Computed values

SrCa2O3 (space group P-3m1) by DFT-LDA (remark: without LO-TO splitting) → top optical phonon 507 cm-1